Formula, Space group, System, Method, Remark, Result
fluorite-type PtSn₂, -, "Zr at the Sn position, on 1 of 16 sublattice sites", DFT-PBEsol, -, electronic density of states near the Fermi level (within about 0.4 eV) 0.370 states/eV per atom
B2 TiRu, -, "Hf at the Ru position, on 1 of 16 sublattice sites", DFT-r2SCAN, -, cell parameter a 3.085 Å; average distance from the dopant site to its 8 nearest neighbors 2.747 Å; relative change in volume per atom 1.737 %
La₈Zn, -, "thin (110)-oriented layer, ≈8-Å-thick layer, film plane {100} in the underlying cubic frame", DFT-PBEsol, -, electron work function 3.0 eV
MgHgZn₂Se₂S₂, Cm, -, SevenNet-l3i5 (machine-learned potential), -, compression modulus 53 GPa
CsSbF₄, C2, -, DFT-PBEsol, -, frequency of the lowest Γ-point optical mode (negative values denote imaginary frequencies) 48.38 cm⁻¹
Sc₅MnCu₄(101), P4/mmm, thickness t = 12.5 Å, DFT-PBEsol, -, surface energy γ 1.8 J/m^2
NaAgC₂, P4/mmm, -, DFT-PBEsol, -, volume per atom 18 Å³ per atom
ScPdIn₅, P4/mmm, -, HSE12, -, electronic density of states near the Fermi level (within about 0.4 eV) 0.309 states/eV per atom
NaCd₂InS₄(100), I-42m, thickness t = 6.0 Å, HISS, -, IP 6.7 eV
ScCd₃InO₆, R3m, "neutral Sc-site vacancy, 44 atoms/cell", optB88-vdW, -, computed largest gap near E_F 0.564 eV; computed HOMO-LUMO gap 0.000 eV
θ-CuGa₂(001), -, thickness t = 17.3 Å, v2-sregTM, -, electronic density of states near the Fermi level (within about 0.2 eV) 0.380 states/eV per atom
WSe₆ICl₆, P-1, "S at the Se position (site 3 of 3), on 1 of 12 sublattice sites", DFT (LDA), -, electronic density of states near the Fermi level (within about 0.4 eV) 0.555 states/eV per atom
PdPtF₈, Imm2, -, DFT-HSE06, -, mass per unit volume 5.712 g cm⁻³; mean distance to the closest neighbouring atom 1.889 Å; cell parameter a 6.648 Å; cell length b 6.627 Å; c 5.984 Å; average distance d_avg from Pd to the 6 nearest atoms 1.936 Å
Sc₄AsS₃, I4/mmm, -, DFT-PBEsol, -, volume per atom 18 Å³ per atom
Ca₂Sn₃O₈, C2/m, "Ta at the Sn position (site 1 of 2), on 1 of 6 sublattice sites", DFT-r2SCAN, -, substitution energy -2.5 eV
KMgCl₃, P4/mbm, -, DFT (LDA), -, computed largest gap near E_F 4.260 eV; computed HOMO-LUMO gap 4.260 eV
ScRu₂Ga₂, P4/mbm, "Cd at the Ga position, on 1 of 12 sublattice sites", N12, -, electronic density of states near the Fermi level (within about 0.4 eV) 0.452 states/eV per atom
CsRbAg₆Te₄, C2/m, -, HISS, -, hole eff. mass (directional harmonic avg.) 0.625 m_0; Hill shear modulus 5.48 GPa; Hill Young's modulus E_H 13.70 GPa; Voigt-Reuss-Hill Poisson ratio ν_VRH 0.251; longitudinal wave speed c_L in a polycrystal 1.842 km s⁻¹; transverse elastic wave velocity in the polycrystal 1.063 km s⁻¹
CoPtCu₄, P-3m1, -, DFT-HSE06, -, net spin moment 0.3 μ_B/atom
FeCo2B, Pnma, -, DFT-r2SCAN, -, E_f -0.2 eV atom⁻¹
TaNb₃N₄O₄, Cm, -, MACE-MPA-0 (machine-learned potential), -, "Hill shear modulus 56.93 GPa; Hill Young's modulus E_H 155.4 GPa; highest zone-center phonon frequency of the computed cell 880.6 cm⁻¹; energy of mixing ΔE_mix (reference states: TaNO and NbNO, both in space group C2/m) -2.497 meV per atom; Voigt-Reuss-Hill Poisson ratio ν_VRH 0.365; longitudinal wave speed c_L in a polycrystal 6.852 km s⁻¹"
Ti₃Si₅C₈, Cm, "Ge at the Si position (site 5 of 5), on 1 of 10 sublattice sites", DFT-PBEsol, -, substitution energy 1.4 eV
KFeCl₄, P2₁/c, -, r2SCAN+rVV10, doubtful, electron effective mass m* 8.49 m_0
Ca₂AgAu₃Si₂S₈, P2, -, SCAN+rVV10, doubtful: it includes the strain energy of another functional's geometry, "energy of mixing ΔE_mix (reference states: CaAu₂SiS₄ and CaAg₂SiS₄, both in space group I222) 9.144 meV per atom"